Calculated properties

A15 chromium metal, (111)-oriented surface, 5.5 Å slab by DFT (r2SCAN) => surface energy 3.80 J/m² [lab value: Cr (Im-3m): mean surface energy = 2.3 J/m² (solid-vapor, at the melting point)]